DFT results

formula	case	method	remark	result
the reaction SiF2CH3* → CH3* + SiF2* on Pt(111)	-	harmonic transition-state theory on RPBE//rev-vdW-DF2	-	base-10 logarithm of the forward reaction rate constant in s⁻¹ at 200 °C 5.1; base-10 logarithm of the forward reaction rate constant in s⁻¹ at 300 °C 6.4; base-10 logarithm of the forward reaction rate constant in s⁻¹ at 400 °C 7.3; log10 of the reverse rate constant in s⁻¹ at 300 °C, per site at unit coverages 4.0
the reaction Ta((CH3)3CN)(N(CH3)2)2(NH2)* → Ta((CH3)3CN)(N(CH3)2)2(NH)* + H* on N-terminated ε-TaN(10-11)	-	harmonic transition-state theory on r²SCAN+rVV10//rev-vdW-DF2	the same calculation in rev-vdW-DF2 missed its lab check on barriers	base-10 logarithm of the forward reaction rate constant in s⁻¹ at 200 °C 3.1; base-10 logarithm of the forward reaction rate constant in s⁻¹ at 300 °C 4.9; base-10 logarithm of the forward reaction rate constant in s⁻¹ at 400 °C 6.1; log10 of the reverse rate constant in s⁻¹ at 300 °C, per site at unit coverages -3.5
reaction IrCp(CO)2* + O* → Ir(CO)2* + cyclo[CH(O)CHCHCHCH]* on Ir(100)	-	harmonic transition-state theory on RPBE//rev-vdW-DF2	an adsorbate's ring lies on the surface, and has nearly left its metal; a much lower path may exist	log₁₀(k1/s⁻¹), forward step, per site with θ = 1 for each adsorbed reactant, T = 200 °C -1.8; log₁₀(k1/s⁻¹), forward step, per site with θ = 1 for each adsorbed reactant, T = 300 °C 0.9; log₁₀(k1/s⁻¹), forward step, per site with θ = 1 for each adsorbed reactant, T = 400 °C 2.9
CH2NH2* dissociation into CH2* and NH2* on the Si/Ti-terminated Ti5Si3(0001) surface	-	harmonic transition-state theory on rev-vdW-DF2	this method missed its lab check on barriers; the program warned about an electronic state	base-10 logarithm of the forward reaction rate constant in s⁻¹ at 200 °C 6.9; base-10 logarithm of the forward reaction rate constant in s⁻¹ at 300 °C 8.1; base-10 logarithm of the forward reaction rate constant in s⁻¹ at 400 °C 9.0; log10 of the reverse rate constant in s⁻¹ at 300 °C, per site at unit coverages -1.4
loss of one O atom from adsorbed MoOF4 to the Mo(110) surface, leaving MoF4* and O*, at a silicon precoverage of 10.7 atoms per nm²	supercell area of 1.12 nm²	harmonic transition-state theory on r²SCAN+rVV10//rev-vdW-DF2	the same calculation in rev-vdW-DF2 missed its lab check on clean surfaces' barriers; the path may rise further; only an estimate, as no saddle converged; may be too fast, as any rise to the separated fragments isn't counted; further bonds break past the saddle	base-10 logarithm of the forward reaction rate constant in s⁻¹ at 200 °C 8.9; base-10 logarithm of the forward reaction rate constant in s⁻¹ at 300 °C 9.4; base-10 logarithm of the forward reaction rate constant in s⁻¹ at 400 °C 9.8; log10 of the reactive sticking probability at 300 °C 0.0
elementary step Rh(CH3)(PF3)2* + H* → Rh(PF3)2* + CH4* on Rh(100)	-	harmonic transition-state theory on optB88-vdW//rev-vdW-DF2	the same calculation in rev-vdW-DF2 missed its lab check on barriers; a bond is so stretched that an adsorbate may be little more than its pieces; the barrier may be far too high, as the path may not begin at the reactant's lowest pose	log₁₀(k1/s⁻¹), forward step, per site with θ = 1 for each adsorbed reactant, T = 200 °C 5.7; log₁₀(k1/s⁻¹), forward step, per site with θ = 1 for each adsorbed reactant, T = 300 °C 7.1; log₁₀(k1/s⁻¹), forward step, per site with θ = 1 for each adsorbed reactant, T = 400 °C 8.1
SiHCl3* → SiCl3* + H* on Si-terminated PtSi(011) (b < a < c) with 6.3 Cl nm⁻² preadsorbed	supercell area of 1.58 nm²	harmonic transition-state theory on RPBE//rev-vdW-DF2	the surface itself rearranges; may be too fast, as any rise to the separated fragments isn't counted; the reactant is unbound in this method, so this means little	base-10 logarithm of the forward reaction rate constant in s⁻¹ at 200 °C -13.6; base-10 logarithm of the forward reaction rate constant in s⁻¹ at 300 °C -9.2; base-10 logarithm of the forward reaction rate constant in s⁻¹ at 400 °C -6.2
Al(acac)(CH3)2* dissociating to Al(acac)(CH3)* + CH3* at Cu(111)	acac: acetylacetonate	harmonic transition-state theory on r²SCAN+rVV10//rev-vdW-DF2	the same calculation in rev-vdW-DF2 missed its lab check on barriers	base-10 logarithm of the forward reaction rate constant in s⁻¹ at 200 °C 6.1; base-10 logarithm of the forward reaction rate constant in s⁻¹ at 300 °C 7.1; base-10 logarithm of the forward reaction rate constant in s⁻¹ at 400 °C 7.7; log10 of the reverse rate constant in s⁻¹ at 300 °C, per site at unit coverages 4.2; log10 of the reactive sticking probability at 300 °C -2.0
splitting of chemisorbed CH3CH(CH2)NCHCHNCH(CH3)CH3 into adsorbed CH3CH(CH3)NCHCHNC(CH2)CH3 and a hydrogen adatom on Al-terminated NiAl(100)	-	harmonic transition-state theory on RPBE//rev-vdW-DF2	-	base-10 logarithm of the forward reaction rate constant in s⁻¹ at 200 °C 5.2; base-10 logarithm of the forward reaction rate constant in s⁻¹ at 300 °C 6.5; base-10 logarithm of the forward reaction rate constant in s⁻¹ at 400 °C 7.5; log10 of the reverse rate constant in s⁻¹ at 300 °C, per site at unit coverages 7.0
ZrHF3* dissociation to ZrF3* + H* on the (110) face of Al-terminated D0₂₃ (ZrAl3-type) ZrAl3	-	harmonic transition-state theory on RPBE//rev-vdW-DF2	-	base-10 logarithm of the forward reaction rate constant in s⁻¹ at 200 °C 7.9; base-10 logarithm of the forward reaction rate constant in s⁻¹ at 300 °C 9.0; base-10 logarithm of the forward reaction rate constant in s⁻¹ at 400 °C 9.7; log10 of the reverse rate constant in s⁻¹ at 300 °C, per site at unit coverages 11.1
reaction Ru(Me-amd)2* → Ru(CH3NC(CH3)NCH2)(Me-amd)* + H* on Ru(10-15)	Me-amd: N,N'-dimethylacetamidinate	harmonic transition-state theory on rev-vdW-DF2	this method missed its lab check on barriers; the barrier may be far too high, as the path may not begin at the reactant's lowest pose	base-10 logarithm of the forward reaction rate constant in s⁻¹ at 200 °C 6.1; base-10 logarithm of the forward reaction rate constant in s⁻¹ at 300 °C 7.2; base-10 logarithm of the forward reaction rate constant in s⁻¹ at 400 °C 8.1; log10 of the reverse rate constant in s⁻¹ at 300 °C, per site at unit coverages 4.5
reaction HfH(NH2)CpCl2* → HfH(NH2)CpCl* + Cl* on Hf/N-terminated HfN(100)	-	harmonic transition-state theory on rev-vdW-DF2	this method missed its lab check on barriers	base-10 logarithm of the forward reaction rate constant in s⁻¹ at 200 °C 9.4; base-10 logarithm of the forward reaction rate constant in s⁻¹ at 300 °C 9.9; base-10 logarithm of the forward reaction rate constant in s⁻¹ at 400 °C 10.3; log10 of the reverse rate constant in s⁻¹ at 300 °C, per site at unit coverages 6.4
reaction Cu(P(CH3)3)(Cp)* → Cu(cyclo[CCHCHCHCH])(P(CH3)3)* + H* on Al-terminated θ-CuAl2(001) precovered with 2.7 CH3CH(CH2)CH3 per nm²	supercell area of 1.83 nm²	harmonic transition-state theory on optB88-vdW//rev-vdW-DF2	the same calculation in rev-vdW-DF2 missed its lab check on clean surfaces' barriers; the surface itself rearranges; a bond is so stretched that an adsorbate may be little more than its pieces; the layer rearranges into a higher form than its reference, and a lower one may exist; the barrier may be far too high, as the path may not begin at the reactant's lowest pose; the search may have missed a lower arrangement of the layer; may be too fast, as any rise to the separated fragments isn't counted	base-10 logarithm of the forward reaction rate constant in s⁻¹ at 200 °C 6.5; base-10 logarithm of the forward reaction rate constant in s⁻¹ at 300 °C 8.0; base-10 logarithm of the forward reaction rate constant in s⁻¹ at 400 °C 9.0
elementary step SiCl(CH3)3* + * → SiCl(CH3)2* + CH3* on W(110)	-	harmonic transition-state theory on rev-vdW-DF2	this method missed its lab check on barriers; the path may rise further; a lower path, on which other bonds change too, may exist; only an estimate, as no saddle converged; further bonds break past the saddle	base-10 logarithm of the forward reaction rate constant in s⁻¹ at 200 °C 4.5; base-10 logarithm of the forward reaction rate constant in s⁻¹ at 300 °C 5.8; base-10 logarithm of the forward reaction rate constant in s⁻¹ at 400 °C 6.6; log10 of the reverse rate constant in s⁻¹ at 300 °C, per site at unit coverages -4.7; log10 of the reactive sticking probability at 300 °C -4.6
the reaction Ti(N(CH3)2)2Cl2* + H* → Ti(N(CH3)2)Cl2* + HN(CH3)2* on Si-terminated C49-TiSi2(021) (axes a < c < b)	-	harmonic transition-state theory on optB88-vdW//rev-vdW-DF2	the same calculation in rev-vdW-DF2 missed its lab check on barriers	log₁₀(k1/s⁻¹), forward step, per site with θ = 1 for each adsorbed reactant, T = 200 °C -5.7; log₁₀(k1/s⁻¹), forward step, per site with θ = 1 for each adsorbed reactant, T = 300 °C -2.4; log₁₀(k1/s⁻¹), forward step, per site with θ = 1 for each adsorbed reactant, T = 400 °C 0.0; log10 of the reverse rate constant in s⁻¹ at 300 °C, per site at unit coverages -1.7
reaction MoCpN* + H* → MoN* + CpH* on Mo/N-terminated β-Mo2N(001)	-	harmonic transition-state theory on rev-vdW-DF2	this method missed its lab check on barriers; only an estimate, as no saddle converged	log₁₀(k1/s⁻¹), forward step, per site with θ = 1 for each adsorbed reactant, T = 200 °C -17.7; log₁₀(k1/s⁻¹), forward step, per site with θ = 1 for each adsorbed reactant, T = 300 °C -12.5; log₁₀(k1/s⁻¹), forward step, per site with θ = 1 for each adsorbed reactant, T = 400 °C -8.9; log10 of the reverse rate constant in s⁻¹ at 300 °C, per site at unit coverages -5.8
reaction Ni(tmeda)Cl2* + SiCl3* → Ni(tmeda)Cl* + SiCl4* on Ni/Si-terminated NiSi(010) (axes b < a < c)	tmeda: tetramethylethylenediamine	harmonic transition-state theory on r²SCAN+rVV10//rev-vdW-DF2	the same calculation in rev-vdW-DF2 missed its lab check on barriers	log₁₀(k1/s⁻¹), forward step, per site with θ = 1 for each adsorbed reactant, T = 200 °C -7.5; log₁₀(k1/s⁻¹), forward step, per site with θ = 1 for each adsorbed reactant, T = 300 °C -4.0; log₁₀(k1/s⁻¹), forward step, per site with θ = 1 for each adsorbed reactant, T = 400 °C -1.5; log10 of the reverse rate constant in s⁻¹ at 300 °C, per site at unit coverages 1.1
reaction Al(N(CH3)2)2(hfac)* → Al(N(CH3)2)2* + hfac* on Al/Cu-terminated η2-CuAl(001) (axes b < c < a)	hfac: hexafluoroacetylacetonate	harmonic transition-state theory on optB88-vdW//rev-vdW-DF2	the same calculation in rev-vdW-DF2 missed its lab check on barriers; the barrier may be too low, as DFT didn't follow the whole path	base-10 logarithm of the forward reaction rate constant in s⁻¹ at 200 °C 3.9; base-10 logarithm of the forward reaction rate constant in s⁻¹ at 300 °C 5.4; base-10 logarithm of the forward reaction rate constant in s⁻¹ at 400 °C 6.5; log10 of the reverse rate constant in s⁻¹ at 300 °C, per site at unit coverages 7.2; log10 of the reactive sticking probability at 300 °C 0.0
reaction Ti(N(CH3)2)2Cl2* → Ti(N(CH3)2)Cl2* + N(CH3)2* on Al-terminated Al3Ti(110) precovered with 7.1 CH3 per nm²	supercell area of 1.4 nm²	harmonic transition-state theory on RPBE//rev-vdW-DF2	an adsorbed state may be short-lived; the layer has a lower arrangement that the search missed; the layer rearranges into a higher form than its reference, and a lower one may exist; the search may have missed a lower arrangement of the layer; the layer is metastable; only an estimate, as no saddle converged; may be too fast, as any rise to the separated fragments isn't counted; the reactant is unbound in this method, so this means little	base-10 logarithm of the forward reaction rate constant in s⁻¹ at 200 °C -48.1; base-10 logarithm of the forward reaction rate constant in s⁻¹ at 300 °C -38.1; base-10 logarithm of the forward reaction rate constant in s⁻¹ at 400 °C -31.0
the reaction MoO2Br2* → MoO2Br* + Br* on Si-terminated Mo3Si(110) precovered with 3.7 N(CH3)2 per nm²	1.35 nm² cell	harmonic transition-state theory on r²SCAN+rVV10//rev-vdW-DF2	the same calculation in rev-vdW-DF2 missed its lab check on clean surfaces' barriers; the layer rearranges into a higher form than its reference, and a lower one may exist; the barrier may be too high, as the path starts above the reactants' lowest state; the search may have missed a lower arrangement of the layer; may be too fast, as any rise to the separated fragments isn't counted	base-10 logarithm of the forward reaction rate constant in s⁻¹ at 200 °C 2.4; base-10 logarithm of the forward reaction rate constant in s⁻¹ at 300 °C 4.2; base-10 logarithm of the forward reaction rate constant in s⁻¹ at 400 °C 5.4
decomposition of surface-bound SiCl4 to surface-bound SiCl3 and Cl on Si-terminated MnP-type RhSi(011) (b < a < c) bearing a Rh precoverage of 20.2 per nm²	supercell area of 1.58 nm²	harmonic transition-state theory on r²SCAN+rVV10//rev-vdW-DF2	the same calculation in rev-vdW-DF2 missed its lab check on clean surfaces' barriers; the saddle is mainly another motion than the bond's breaking; may be too fast, as any rise to the separated fragments isn't counted	base-10 logarithm of the forward reaction rate constant in s⁻¹ at 200 °C 10.9; base-10 logarithm of the forward reaction rate constant in s⁻¹ at 300 °C 11.2; base-10 logarithm of the forward reaction rate constant in s⁻¹ at 400 °C 11.4; log10 of the reactive sticking probability at 300 °C 0.0
elementary step Hf(CH3O)(CH3)(ad) → Hf(CH3)(ad) + CH3O(ad) on HfSi(210) terminated by Si atoms (axis order b < c < a)	-	harmonic transition-state theory on rev-vdW-DF2	this method missed its lab check on barriers	base-10 logarithm of the forward reaction rate constant in s⁻¹ at 200 °C -3.7; base-10 logarithm of the forward reaction rate constant in s⁻¹ at 300 °C -0.8; base-10 logarithm of the forward reaction rate constant in s⁻¹ at 400 °C 1.3; log10 of the reverse rate constant in s⁻¹ at 300 °C, per site at unit coverages 7.5
Langmuir–Hinshelwood reaction between Al(N(CH3)2)2* and RuCl4* yielding Al(N(CH3)2)2Cl* and RuCl3* on the Al/Ru-terminated RuAl(110) slab	-	harmonic transition-state theory on RPBE//rev-vdW-DF2	-	log₁₀(k1/s⁻¹), forward step, per site with θ = 1 for each adsorbed reactant, T = 200 °C 7.9; log₁₀(k1/s⁻¹), forward step, per site with θ = 1 for each adsorbed reactant, T = 300 °C 8.8; log₁₀(k1/s⁻¹), forward step, per site with θ = 1 for each adsorbed reactant, T = 400 °C 9.5; log10 of the reverse rate constant in s⁻¹ at 300 °C, per site at unit coverages 7.7
MoO2Cl2* dissociation into MoOCl2* and O* on the Si-terminated (112) surface of tetragonal MoSi2 with 5.6 preadsorbed I atoms per nm²	supercell area of 1.24 nm²	harmonic transition-state theory on optB88-vdW//rev-vdW-DF2	the same calculation in rev-vdW-DF2 missed its lab check on clean surfaces' barriers; the surface itself rearranges; the layer rearranges into a higher form than its reference, and a lower one may exist; the search may have missed a lower arrangement of the layer; may be too fast, as any rise to the separated fragments isn't counted	base-10 logarithm of the forward reaction rate constant in s⁻¹ at 200 °C 7.5; base-10 logarithm of the forward reaction rate constant in s⁻¹ at 300 °C 8.5; base-10 logarithm of the forward reaction rate constant in s⁻¹ at 400 °C 9.2; log10 of the reactive sticking coefficient at 300 °C, neglecting site blocking by the layer 0.0
HBr* dissociation step to Br* + H* on Al3Sc(111), Al/Sc termination, 8.6 Br per nm² precoverage	supercell area of 1.16 nm²	harmonic transition-state theory on rev-vdW-DF2	this method missed its lab check on clean surfaces' barriers; the barrier may be too low, as DFT didn't follow the whole path	base-10 logarithm of the forward reaction rate constant in s⁻¹ at 200 °C 5.3; base-10 logarithm of the forward reaction rate constant in s⁻¹ at 300 °C 6.5; base-10 logarithm of the forward reaction rate constant in s⁻¹ at 400 °C 7.3; log10 of the reverse rate constant in s⁻¹ at 300 °C, per site at unit coverages 3.6; log10 of the reactive sticking coefficient at 300 °C, neglecting site blocking by the layer -6.1
reaction W(CH3)6* → W(CH3)5* + CH3* on Si-terminated tetragonal WSi2(112) precovered with 4.8 CH3 per nm²	supercell area of 1.24 nm²	harmonic transition-state theory on optB88-vdW//rev-vdW-DF2	the same calculation in rev-vdW-DF2 missed its lab check on clean surfaces' barriers; the layer rearranges into a higher form than its reference, and a lower one may exist; may be too fast, as any rise to the separated fragments isn't counted	base-10 logarithm of the forward reaction rate constant in s⁻¹ at 200 °C 1.2; base-10 logarithm of the forward reaction rate constant in s⁻¹ at 300 °C 3.1; base-10 logarithm of the forward reaction rate constant in s⁻¹ at 400 °C 4.5; log10 of the reactive sticking coefficient at 300 °C, neglecting site blocking by the layer -9.5
Ni(C2H4)Cl* → NiCl* + C2H4* on Al-terminated Ni2Al3(10-11)	-	harmonic transition-state theory on r²SCAN+rVV10//rev-vdW-DF2	the same calculation in rev-vdW-DF2 missed its lab check on barriers; a bond is so stretched that an adsorbate may be little more than its pieces; the barrier may be too low, as DFT didn't follow the whole path	base-10 logarithm of the forward reaction rate constant in s⁻¹ at 200 °C 4.0; base-10 logarithm of the forward reaction rate constant in s⁻¹ at 300 °C 5.6; base-10 logarithm of the forward reaction rate constant in s⁻¹ at 400 °C 6.6
the reaction CH3C(CH)OH* → CH3C(CH)O* + H* on Co/Si-terminated CoSi2(110)	-	harmonic transition-state theory on RPBE//rev-vdW-DF2	-	base-10 logarithm of the forward reaction rate constant in s⁻¹ at 200 °C 10.2; base-10 logarithm of the forward reaction rate constant in s⁻¹ at 300 °C 10.7; base-10 logarithm of the forward reaction rate constant in s⁻¹ at 400 °C 11.1; log10 of the reverse rate constant in s⁻¹ at 300 °C, per site at unit coverages 6.8
reaction Si2Cl6* → SiCl2SiCl3* + Cl* on Co/Si-terminated CoSi(100) precovered with 1.9 (EtCp) per nm²	supercell area of 1.56 nm²	harmonic transition-state theory on r²SCAN+rVV10//rev-vdW-DF2	the same calculation in rev-vdW-DF2 missed its lab check on clean surfaces' barriers; the slab's lower magnetic state isn't used; may be too fast, as any rise to the separated fragments isn't counted	base-10 logarithm of the forward reaction rate constant in s⁻¹ at 200 °C 11.2; base-10 logarithm of the forward reaction rate constant in s⁻¹ at 300 °C 11.5; base-10 logarithm of the forward reaction rate constant in s⁻¹ at 400 °C 11.7; log10 of the reactive sticking coefficient at 300 °C, neglecting site blocking by the layer 0.0
the reaction MoF6* + SiH3* → MoF5* + SiH3F* on Si-terminated Mo5Si3(110)	-	harmonic transition-state theory on RPBE//rev-vdW-DF2	a lower path, on which other bonds change too, may exist; further bonds break past the saddle	log₁₀(k1/s⁻¹), forward step, per site with θ = 1 for each adsorbed reactant, T = 200 °C -1.7; log₁₀(k1/s⁻¹), forward step, per site with θ = 1 for each adsorbed reactant, T = 300 °C 0.9; log₁₀(k1/s⁻¹), forward step, per site with θ = 1 for each adsorbed reactant, T = 400 °C 2.8; log10 of the reverse rate constant in s⁻¹ at 300 °C, per site at unit coverages -3.8
Nb(CH3)3Cl2* → Nb(CH2)(CH3)2Cl2* + H* step on NbSi2(10-12) with Si termination and 9.8 H per nm² preadsorbed	supercell area of 1.53 nm²	harmonic transition-state theory on r²SCAN+rVV10//rev-vdW-DF2	the same calculation in rev-vdW-DF2 missed its lab check on clean surfaces' barriers; the layer rearranges into a higher form than its reference, and a lower one may exist; the surface itself rearranges; may be too fast, as any rise to the separated fragments isn't counted	base-10 logarithm of the forward reaction rate constant in s⁻¹ at 200 °C 9.1; base-10 logarithm of the forward reaction rate constant in s⁻¹ at 300 °C 9.8; base-10 logarithm of the forward reaction rate constant in s⁻¹ at 400 °C 10.3
surface reaction AlCl(a) → Al(a) + Cl(a) over Al/Rh-terminated RhAl(110) precovered by P at 7.9 per nm²	supercell area of 1.01 nm²	harmonic transition-state theory on optB88-vdW//rev-vdW-DF2	the same calculation in rev-vdW-DF2 missed its lab check on clean surfaces' barriers; the surface itself rearranges; the layer rearranges into a lower form than its reference; the layer has a lower arrangement that the search missed; the barrier may be too high, as the path starts above the reactants' lowest state; counts from the reactant's rearranged layer; the top may be too high, as its layer is in a higher form than the reactant's; the search may have missed a lower arrangement of the layer	base-10 logarithm of the forward reaction rate constant in s⁻¹ at 200 °C -8.0; base-10 logarithm of the forward reaction rate constant in s⁻¹ at 300 °C -4.3; base-10 logarithm of the forward reaction rate constant in s⁻¹ at 400 °C -1.8